DFT results

Crystal	Space group	System	Functional	Shortest Zn–O separation, defect charge +2 [Å]	Shortest Zn–O separation, defect charge +1 [Å]	Shortest Zn–O separation, defect charge 0 [Å]
ordered Hf₀.₅Zr₀.₅O₂	No. 65	Znᵢ defect	DFT-HSE06	1.93	1.91	1.92